Simulation summary

We ran DFT-r2SCAN on Mg9GaSn2 [P4/mmm] and found that its orbital-resolved DOS at E<sub>F</sub> for Ga 4s (eV⁻¹ per Ga atom) is 0.037, its orbital-resolved DOS at E<sub>F</sub> for Ga 4p (eV⁻¹ per Ga atom) is 0.63, its orbital-resolved DOS at E<sub>F</sub> for Sn 5s (eV⁻¹ per Sn atom) is 0.024 and its orbital-resolved DOS at E<sub>F</sub> for Sn 5p (eV⁻¹ per Sn atom) is 0.39.
We ran DFT-r2SCAN on ScVB4 [P6/mmm] and found that its orbital-resolved DOS at E<sub>F</sub> for Sc 3d (eV⁻¹ per Sc atom) is 0.25, its orbital-resolved DOS at E<sub>F</sub> for V 3d (eV⁻¹ per V atom) is 0.71 and its orbital-resolved DOS at E<sub>F</sub> for B 2p (eV⁻¹ per B atom) is 0.064.
We ran DFT-r2SCAN on As3P [Cmcm] and found that its orbital-resolved DOS at E<sub>F</sub> for As 4s (eV⁻¹ per As atom) is 0.013, its orbital-resolved DOS at E<sub>F</sub> for As 4p (eV⁻¹ per As atom) is 0.055 and its orbital-resolved DOS at E<sub>F</sub> for P 3p (eV⁻¹ per P atom) is 0.051.
When MgPtZn2 [I4/mmm] is calculated with DFT-r2SCAN, the orbital-resolved DOS at E<sub>F</sub> for Pt 5d (eV⁻¹ per Pt atom) is 0.13 and the orbital-resolved DOS at E<sub>F</sub> for Zn 3d (eV⁻¹ per Zn atom) is 0.005.
We ran DFT-r2SCAN on monoclinic La<sub>6</sub>FeRh<sub>2</sub> [P2<sub>1</sub>/c] and found that its orbital-resolved DOS at E<sub>F</sub> for La 5d (eV⁻¹ per La atom) is 0.83, its orbital-resolved DOS at E<sub>F</sub> for La 4f (eV⁻¹ per La atom) is 0.076, its orbital-resolved DOS at E<sub>F</sub> for Fe 3d (eV⁻¹ per Fe atom) is 0.46 and its orbital-resolved DOS at E<sub>F</sub> for Rh 4d (eV⁻¹ per Rh atom) is 0.17.
When tetragonal Li<sub>2</sub>ZnSn<sub>2</sub> [I4<sub>1</sub>/amd] is calculated with DFT-r2SCAN, the orbital-resolved DOS at E<sub>F</sub> for Zn 3d (eV⁻¹ per Zn atom) is 0.003, the orbital-resolved DOS at E<sub>F</sub> for Sn 5s (eV⁻¹ per Sn atom) is 0.036 and the orbital-resolved DOS at E<sub>F</sub> for Sn 5p (eV⁻¹ per Sn atom) is 0.14.
We ran DFT-r2SCAN on hexagonal TiAuIn [P6<sub>3</sub>/mmc] and found that its orbital-resolved DOS at E<sub>F</sub> for Ti 3d (eV⁻¹ per Ti atom) is 0.88, its orbital-resolved DOS at E<sub>F</sub> for Au 5d (eV⁻¹ per Au atom) is 0.073, its orbital-resolved DOS at E<sub>F</sub> for In 5s (eV⁻¹ per In atom) is 0.009 and its orbital-resolved DOS at E<sub>F</sub> for In 5p (eV⁻¹ per In atom) is 0.20.
When tetragonal SrAmVO<sub>4</sub> [I4mm] is calculated with r2SCAN+U, the orbital-resolved DOS at E<sub>F</sub> for Sr 4d (eV⁻¹ per Sr atom) is 0.029, the orbital-resolved DOS at E<sub>F</sub> for Am 6d (eV⁻¹ per Am atom) is 0.053, the orbital-resolved DOS at E<sub>F</sub> for Am 5f (eV⁻¹ per Am atom) is 2.55, the orbital-resolved DOS at E<sub>F</sub> for V 3d (eV⁻¹ per V atom) is 0.91 and the orbital-resolved DOS at E<sub>F</sub> for O 2p (eV⁻¹ per O atom) is 0.13.
When Ca4Pt4Si3 [C2/c] is calculated with DFT-r2SCAN, the orbital-resolved DOS at E<sub>F</sub> for Ca 3d (eV⁻¹ per Ca atom) is 0.19, the orbital-resolved DOS at E<sub>F</sub> for Pt 5d (eV⁻¹ per Pt atom) is 0.13 and the orbital-resolved DOS at E<sub>F</sub> for Si 3p (eV⁻¹ per Si atom) is 0.27.
When tetragonal ZrCu<sub>2</sub>Ge<sub>2</sub> [I4/mmm] is calculated with DFT-r2SCAN, the orbital-resolved DOS at E<sub>F</sub> for Zr 4d (eV⁻¹ per Zr atom) is 0.74, the orbital-resolved DOS at E<sub>F</sub> for Cu 3d (eV⁻¹ per Cu atom) is 0.092, the orbital-resolved DOS at E<sub>F</sub> for Ge 4s (eV⁻¹ per Ge atom) is 0.095 and the orbital-resolved DOS at E<sub>F</sub> for Ge 4p (eV⁻¹ per Ge atom) is 0.15.
We ran r2SCAN+rVV10 on hexagonal Cs<sub>5</sub>PtAs<sub>2</sub> [P6<sub>3</sub>/mmc] and found that its orbital-resolved DOS at E<sub>F</sub> for Pt 5d (eV⁻¹ per Pt atom) is 1.22, its orbital-resolved DOS at E<sub>F</sub> for As 4s (eV⁻¹ per As atom) is 0.005 and its orbital-resolved DOS at E<sub>F</sub> for As 4p (eV⁻¹ per As atom) is 1.21.
We ran DFT-r2SCAN on MgCu6Al2 [C2/c] and found that its orbital-resolved DOS at E<sub>F</sub> for Cu 3d (eV⁻¹ per Cu atom) is 0.069 and its orbital-resolved DOS at E<sub>F</sub> for Al 3p (eV⁻¹ per Al atom) is 0.34.
We ran r2SCAN+rVV10 on Sr2Pd3AuBi4 [P-4m2] and found that its orbital-resolved DOS at E<sub>F</sub> for Sr 4d (eV⁻¹ per Sr atom) is 0.29, its orbital-resolved DOS at E<sub>F</sub> for Pd 4d (eV⁻¹ per Pd atom) is 0.28, its orbital-resolved DOS at E<sub>F</sub> for Au 5d (eV⁻¹ per Au atom) is 0.11, its orbital-resolved DOS at E<sub>F</sub> for Bi 6s (eV⁻¹ per Bi atom) is 0.053 and its orbital-resolved DOS at E<sub>F</sub> for Bi 6p (eV⁻¹ per Bi atom) is 0.49.
When triclinic Cu<sub>7</sub>Au<sub>4</sub>Ge [P-1] is calculated with DFT-r2SCAN, the orbital-resolved DOS at E<sub>F</sub> for Cu 3d (eV⁻¹ per Cu atom) is 0.11, the orbital-resolved DOS at E<sub>F</sub> for Au 5d (eV⁻¹ per Au atom) is 0.087, the orbital-resolved DOS at E<sub>F</sub> for Ge 4s (eV⁻¹ per Ge atom) is 0.068 and the orbital-resolved DOS at E<sub>F</sub> for Ge 4p (eV⁻¹ per Ge atom) is 0.51.
We ran DFT-r2SCAN on Ca3Au2In [P4/mmm] and found that its orbital-resolved DOS at E<sub>F</sub> for Ca 3d (eV⁻¹ per Ca atom) is 0.48, its orbital-resolved DOS at E<sub>F</sub> for Au 5d (eV⁻¹ per Au atom) is 0.046, its orbital-resolved DOS at E<sub>F</sub> for In 5s (eV⁻¹ per In atom) is 0.051 and its orbital-resolved DOS at E<sub>F</sub> for In 5p (eV⁻¹ per In atom) is 0.68.
When orthorhombic Ti<sub>6</sub>FeZn<sub>5</sub> [Immm] is calculated with DFT-r2SCAN, the orbital-resolved DOS at E<sub>F</sub> for Ti 3d (eV⁻¹ per Ti atom) is 0.88, the orbital-resolved DOS at E<sub>F</sub> for Fe 3d (eV⁻¹ per Fe atom) is 0.50 and the orbital-resolved DOS at E<sub>F</sub> for Zn 3d (eV⁻¹ per Zn atom) is 0.011.